Simulation summary

r2SCAN+rVV10 run on initially bare tetragonal SrTiO3(001), SrO-ended, after replacing 2.5 O per nm² by S, periodic surface cell, 1.21 nm² in area finished: vacuum level offset between the modified and unmodified surfaces (modified minus unmodified), referenced to the bulk-like region of the slab = 1.89 eV
RPBE run on single Al adatom at a type-A step edge (square microfacet) of Pd(111) (remark: the same calculation in r2SCAN+rVV10 missed its lab check on barriers; the adatom is metastable, as it's lower once it enters or rearranges the surface; the slab's magnetism may be an artefact) finished: E_a for hopping on the upper terrace = 0.148 eV, energy barrier for hops parallel to the step, at its lower edge = 0.590 eV, E_hop for descent over the step (from the upper edge) = 0.551 eV, ES barrier for descent by hopping, E_saddle(step) − E_saddle(terrace) = 0.477 eV, step-descent barrier by exchange, from the upper step edge = 0.053 eV, ES barrier for descent by exchange, E_saddle(step) − E_saddle(terrace) = -0.021 eV
rev-vdW-DF2 run on 2-atom Cu cluster on the clean buckled-dimer Si(100)-p(2×2) surface, most stable structure located, not reacted with the substrate (remark: the same calculation in r2SCAN+rVV10 missed its lab check; may include a change of the surface itself; an atom lies within the surface; includes the cost of raising sunken adatoms to the surface; the intact adatom is only metastable) finished: average adatom–adatom binding energy per atom of the cluster, isolated-adatom reference (positive = attractive) = 0.05 eV, energy cost of splitting off one atom as an isolated adatom = 0.10 eV
r2SCAN+rVV10 run on one Si atom on freestanding O-doped porous graphene (one C₆ ring removed, O substituting for the 6 rim atoms), translocation transition state (remark: bonds of the sheet break open) finished: highest harmonic vibrational frequency of the guest (sheet fixed) = 415 1/cm, 2nd highest guest harmonic frequency in the rigid-sheet approximation = 161 1/cm
r2SCAN+rVV10 run on GaN(10-10), with one NH2 on each top Ga and one H on each top N, reaction N-GaMe2* + N2H4 → N-GaMe(NHNH2)* + CH4 (co-reactant's ligand exchange; following N-H* + GaMe3 → N-GaMe2* + CH4; the grafted Ga is bonded to one N and one NH2 of the surface), 0.99 nm² cell finished: shift in the cell's dipole toward the vacuum after the step and purge of any gaseous product, referenced to the pre-step surface = 0.00 e Å
r2SCAN+rVV10 with HSE06 band edges + a hydrogenic model with r2SCAN's band mass run on trigonal tellurium (space group P3₁21, #152), point defect Agᵢ (remark: an unsure finite-size correction; a lower state may be missing; spin-orbit coupling matters here, and is left out; less sure for a partly filled d or f shell; this method missed its lab check) finished: (+1/0) CTL above the VBM = 0.61 eV, (+1/0) CTL below the CBM = 0.00 eV
ωB97M-V//r2SCAN+rVV10 run on bare InP(110), etch step (*Cl)(*PCl)InCl2 → the surface without it + InCl3(g) (InCl3 leaving; once the site has reacted with 3 Cl2), 1.47 nm² cell (remark: not checked against measurements; a lower path may exist; it's only for a move to another site; the saddle may be that of another motion) finished: activation energy = 0.76 eV, reverse activation barrier relative to the adsorbed products = 0.76 eV, effective barrier including desorption, defined as the largest rise from any state to a later state = 1.65 eV
HSE06-D3//r2SCAN+rVV10 run on ZrCl₄/α-cristobalite SiO₂(101) with 4.9 OCH₃ nm⁻², associative (non-dissociative) adsorption at 0.61 nm⁻² (remark: not checked against measurements; distant slab atoms move, so it may depend on the cell's size) finished: adsorption energy (negative if bound) = -1.06 eV
HSE06 on r2SCAN geometries run on aluminum arsenide (space group F4̄3m, #216), Al-site Mn at the 30° As-core Shockley partial, Burgers vector 1/6⟨112⟩, line along ⟨110⟩, glide plane (111), core structure: glide set, with its core atoms paired along the line, one defect per 16.1 Å of line (remark: not checked against measurements) finished: ground-state charge of the core-segregated defect with E_F at the middle of the band gap = -1 e, thermodynamically stable defect charge state in bulk, midgap Fermi level = -1 e, bulk defect level (+1/0) above E_v = 0.03 eV, bulk defect level (0/-1) above E_v = 0.34 eV
RPBE ΔSCF on r2SCAN+rVV10 geometries run on pristine Co(0001), surface Co atom (bonded to 9 Co, and to O of the adsorbate; 0.1 Å above the adsorbate-free surface's top heavy atom; one of 4 alike) beside the adsorbed product of the step O2 → O* + O* (O2 dissociates at its O-O bond), θ = 1.19 nm⁻² (remark: its calibration, in a metal, may not carry over; the product may have lower forms; about the mean of a spin-split line) finished: Co 2p3/2 core-level binding energy (CLBE, Fermi-level reference, aligned to one measured peak) = 778.34 eV
HSE06 run on hexagonal indium nitride, point defect Pt_{In} (remark: an unsure finite-size correction; spin-orbit coupling matters here, and is left out; less sure for a partly filled d or f shell; a lower state may be missing; this method missed its lab check) finished: (+2/+1) CTL above the VBM = 0.50 eV, (+2/+1) CTL below the CBM = 0.18 eV
LAK on r2SCAN geometries run on amorphous In-Ga-Zn-O (In:Ga:Zn = 3:1:1), O atom (bonded to 1 In and 2 Ga; 2.73 Å from the defect) at an O vacancy with one H 3.4 Å away (charge -1; as H on metal; the missing O was bonded to 2 In, 1 Ga and 1 Zn; the metals nearest to the vacant site are In at 1.9 Å, In at 1.9 Å, In at 2.5 Å, Zn at 2.5 Å and Ga at 3.3 Å) (remark: such values missed their lab check; a learned potential made the glass; metals trap two of the electrons, and in HSE06 such forms are almost never as stable as charge +1) finished: ¹⁷O C_Q = 4.66 MHz
r²SCAN run on 2H-tungsten diselenide (space group P6₃/mmc, #194), Hᵢ-Mo_{W} complex, 2H polytype, at the measured lattice, charge +1, atom: Mo with 6 Se at 2.52 to 2.53 Å, part of the defect finished: ground-state Bader charge of Mo = 0.99 e
binary-encounter-Bethe (BEB) theory on G0W0 levels//ωB97X-D3(BJ) run on gaseous Al(CH2SiMe3)Cl2, name: dichloro(trimethylsilylmethyl)aluminium (remark: this method missed its lab check) finished: maximum total electron-impact ionization cross section = 25.3 Å²
r²SCAN run on a-Ga₂O₃, O atom (bonded to 3 Ga; 2.48 Å from the defect) at an O vacancy (charge +2; the missing O was bonded to 4 Ga; nearest metals Ga at 2.1 Å, Ga at 2.1 Å, Ga at 2.3 Å, Ga at 2.4 Å and Ga at 3.1 Å) (remark: not checked against measurements; a learned potential made the glass; without the cell's charged background, about 0.2 eV higher per unit of positive charge; with the core hole its sign may differ) finished: ΔE_B(O 1s, initial state) with respect to the pristine-film O average = 0.81 eV, initial-state O 1s core-level binding energy shift relative to the same atom in the defect-free structure = 0.87 eV
r²SCAN run on indium arsenide (space group F4̄3m, #216), [100] tensile test at a constant confining pressure of 8 GPa, other stresses relaxed, stress and strain measured from the hydrostatically compressed state finished: bond distance r_In–As (bond with the largest elongation, ε_tensile = 12.5%) = 2.588 angstrom, bond distance r_In–As (bond with the largest elongation, ε_tensile = 15%) = 2.600 angstrom, bond distance r_In–As (bond with the largest elongation, ε_tensile = 17.5%) = 2.613 angstrom
r2SCAN+rVV10 run on Ba-substituted polar orthorhombic ZrO₂ with Ba on 6.25% of cation sites and 3.12% of the O sites vacant to compensate it, (111) film, 0% biaxial strain, one Zr₃₀Ba₂O₆₂ SQS, lowest-barrier unconstrained switching path found, 32 f.u. finished: V/N_cation at the transition state = 34.41 Å3, computed E_gap (at the transition state) = 4.1 eV
r²SCAN run on Ga vacancy with added H near the interface of amorphous SiO2 on β-Ga2O3(-201), 2.5 Å deep, β-Ga₂O₃ side of interface 1 (remark: one site in one model; this method missed its lab check) finished: O-H bond length, charge state 0 = 0.974 angstrom, harmonic O–H stretching wavenumber in charge state 0 = 3600 1/cm, anharmonic O–H stretching frequency, charge state 0 = 3413 1/cm, harmonic ν̃(O–D) for defect charge 0 = 2621 1/cm, anharmonic O-D LVM wavenumber, q = 0 = 2521 1/cm
PBEsol run on Ru substituting for Si at the Σ5 (310)[001] symmetric tilt grain boundary in fluorite NiSi2, one solute atom per 0.92 nm² (remark: not checked against measurements; may depend strongly on the coverage; the fracture surfaces are metastable; the cut leaves faces that lie above the crystal's plain ones) finished: Rice-Wang ΔW_sep per solute, most favorable free-surface site on either side of the fracture (< 0 embrittling) = 0.30 eV
r2SCAN+rVV10 on rescaled r2SCAN geometries run on vanadium disilicide (space group P6₂22, #180), S at a vacancy trap on the Si sublattice, S with 5 V and 7 Si neighbors, incl. vacancy formation, μ_S from H₂S with H₂ released, μ_Si from pure Si (remark: not checked against measurements) finished: E_sol (no ZPE) = 0.84 eV, solution energy E_sol with r²SCAN ZPE = 0.76 eV
r2SCAN+rVV10//rev-vdW-DF2 run on the reaction AlH(Cp)* → AlH* + (Cp)* on Al-terminated NiAl(100) (remark: the same calculation in rev-vdW-DF2 missed its lab check; an adsorbate's ring lies on the surface, and has nearly left its metal; the barrier may be far too high, as the path may not begin at the reactant's lowest pose; no saddle, as the path falls straight to the products) finished: E_a along the proposed path (from the adsorbed reactant) = 0.57 eV
rev-vdW-DF2 run on SiClI* dissociation to SiCl* + I* on the CoSi₂(110) surface exposing both Co and Si finished: silicon-iodine distance in the activated complex (bond being broken) = 3.34 angstrom, ν‡ (magnitude of the imaginary frequency, fixed slab) = 39 1/cm, Bader charge on the adsorbate in the transition state (net) = -0.31 e, ZPE correction to the forward barrier = -0.01 eV
r²SCAN run on cubic Y2O3 (space group Ia-3), Ca on Y's site next to N on O's site, charge +3, C1 symmetry, local vibrational mode: the 2nd highest of 3, an asymmetric O-N-O stretch (remark: its lab check passed, but had no case like this) finished: harmonic wavenumber shift Δν for ¹⁵N-for-¹⁴N substitution at the defect's nitrogen atom = -18.2 1/cm
r2SCAN+rVV10 run on GaF3(01-12) at its fivefold site, reaction Ga(OiPr)2* + F* + iPrOH(g) → Ga(OiPr)3* + HF(g) at a top Ga atom (originally bonded to 5 F), 2.01 nm² cell (remark: not checked against measurements; a state is an ion pair, not a neutral adsorbed molecule; a state may be metastable) finished: energy change on ligand uptake = 0.42 eV
r2SCAN ΔSCF on r2SCAN+rVV10 geometries run on hydroxylated monoclinic HfO₂(001) surface (7.6 bridging OH/nm²), surface Hf atom (bonded to 6 O, and to O of the adsorbate; 1.1 Å below the adsorbate-free surface's top heavy atom) beside intact adsorbed MoO2Cl2, θ = 0.95 nm⁻² (remark: its lab check passed, but had no case like this; less sure for a transition metal in a compound) finished: E_B(Hf 4f7/2) − E_B(substrate Hf 4f7/2) = 0.38 eV, initial-state contribution to the substrate-referenced hafnium 4f7/2 binding-energy shift = 0.27 eV, core-hole screening contribution to the Hf 4f7/2 BE shift relative to the substrate signal = 0.11 eV
harmonic transition-state theory on optB88-vdW//rev-vdW-DF2 run on reaction Mo(PhMe)2* + O* → Mo(cyclo[C(CH2)CHCHCHCHCH])(PhMe)* + OH* on Mo(110) (remark: the same calculation in rev-vdW-DF2 missed its lab check on barriers; an adsorbate's ring lies on the surface, and has nearly left its metal) finished: log₁₀(k_−1/s⁻¹), reverse step, per site with θ = 1 for each reacting adsorbate, T = 300 °C = -16.0
HISS run on interstitial chlorine in amorphous gallium zinc oxide (Ga:Zn = 2:1), where at net charge -1 it sits as a chloride ion forming 2.28 Å, 2.71 Å and 2.82 Å Cl–Zn bonds, electron chemical potential at the CBM, referred to (1/2)Cl₂ (remark: a learned potential made the glass; not checked against measurements; one site in one model) finished: E^f (q = -1) = -1.93 eV
rev-vdW-DF2 run on a single Fe adatom on bare MgO(100), unreacted with the surface (remark: the same calculation in r2SCAN+rVV10 missed its lab check) finished: energy required to remove the adatom from the surface to vacuum as a free atom = 1.44 eV
DD-RSH-CAM run on BiSbTe₃ (space group P2/m, #10), point defect P_{Bi}, alloy with ordered site occupancies (remark: this method missed its lab check) finished: only stable charge state q = 0.00 e
rev-vdW-DF2 run on reaction Al(CH3)2(Cp)* → Al(CH3)2* + (Cp)* on Al/Cu-terminated θ-CuAl2(101) finished: aluminum-carbon distance in the activated complex (bond being broken) = 2.88 angstrom, ν‡ (magnitude of the imaginary frequency, fixed slab) = 89 1/cm, Bader charge on the adsorbate in the transition state (net) = -0.16 e, ZPE correction to the forward barrier = -0.02 eV
r²SCAN run on amorphous Ga-Zn-O with Ga:Zn = 1:5, O atom (bonded to 1 Ga and 2 Zn; 2.91 Å from the defect) at an O vacancy holding one H (charge +1; as H on metal; the missing O was bonded to 1 Ga and 2 Zn; nearest metals Ga at 1.8 Å, Zn at 1.9 Å, Zn at 2.4 Å, Zn at 3.3 Å and Zn at 3.6 Å) (remark: not checked against measurements; a learned potential made the glass; without the cell's charged background, about 0.2 eV higher per unit of positive charge; with the core hole its sign may differ) finished: ΔE_B(O 1s, initial state) with respect to the pristine-film O average = 0.15 eV, initial-state O 1s core-level binding energy shift relative to the same atom in the defect-free structure = 0.29 eV
transition-state theory on RPBE//r2SCAN+rVV10 run on α-Al₂O₃(0001), hydroxylated, 15.3 bridging OH groups/nm², reaction O-H* + (O)2BCl* → (O)3B* + HCl (later ligand exchange; following O-H* + BCl3 → O-BCl2* + HCl and then O-H* + O-BCl2* → (O)2BCl* + HCl; the grafted B is bonded to two O and one OH of the surface), slab model with a 1.37 nm² lateral cell (remark: r2SCAN+rVV10 missed its lab check on barriers) finished: log10 k (k in s⁻¹) at 100 °C = 11.0, log10 k (k in s⁻¹) at 200 °C = 11.4, log10 k (k in s⁻¹) at 300 °C = 11.7, log10 k (k in s⁻¹) at 400 °C = 11.9